DFT results

r2SCAN run on Sc3MnGa3Si2 in P-62m finished: largest local spin moment inside an integration sphere = 3.11 μ_B
r2SCAN+U run on CuMg2F6 in P42/mnm finished: largest local spin moment inside an integration sphere = 0.84 μ_B, energy change from the most favourable altermagnetic order to the most favourable competing order = -1.2 meV per magnetic atom
r2SCAN+U run on cubic Al2Co3Si3O12 in Ia-3d, #230 finished: largest local spin moment inside an integration sphere = 2.68 μ_B, energy change from the most favourable altermagnetic order to the most favourable competing order = -1.3 meV per magnetic atom
r2SCAN+U run on Cu2AuF6 in C2/c finished: largest local spin moment inside an integration sphere = 0.74 μ_B, energy change from the most favourable altermagnetic order to the most favourable competing order = -30 meV per magnetic atom